We ran DFT-r2SCAN on grain-boundary diffusion of N along the Σ11 (113)[1-10] symmetric tilt boundary of fcc Au (remark: this method missed its lab check) and found that its ΔE_seg (reference: most stable solute site in bulk Au, negative = segregation favored) is -0.35 eV.